First-principles data

Formula, Case, Theory, Remark, Ground-state spin multiplicity
gaseous ClNO, name: nitrosyl chloride, ωB97M-V//ωB97X-D3(BJ), -, 1
gaseous PdBr2⁻, anion of: palladium dibromide, ωB97M-V//ωB97X-D3(BJ), -, 2
gaseous WOBr2⁺, cation of: dibromooxotungsten, ωB97M-V//ωB97X-D3(BJ), -, 2
gaseous OsBr4, name: osmium tetrabromide, ωB97M-V//ωB97X-D3(BJ), a ground state's spin is unsure, 1